Calculated properties

Task: estimate the PBEsol result for a neutral missing In atom (V_{In}) (next to 2 As and 2 P) in AsIn4NP2 in Pmm2 (32 atoms per supercell, pure elements as reference).
Answer: E_form 3.13 eV